* Be2AlGaSi2P6 (P1, no. 1): HSE06 hybrid DFT calculated band gap 2.07 eV
* SiH2F2 (C2/c, no. 15): RPA@r²SCAN energy of formation -1.64 eV per atom